Computed values

According to B3LYP-D4/C-PCM with 12 explicit outer waters, [Ru(CH$_{3}$S)(H$_{2}$O)$_{5}$]²⁺(aq) (octahedral, doublet, ligand bound by 1 thiol S; ligand, in any protonation state: methanethiolate) has a mean bond length from Ru to the ligand's thiol S of 2.228 Å, an average Ru–O$_{w}$ bond distance of 2.132 Å, a no. of H-bonds donated to outer H₂O of 10 and a no. of H-bonds accepted from outer H₂O of 4.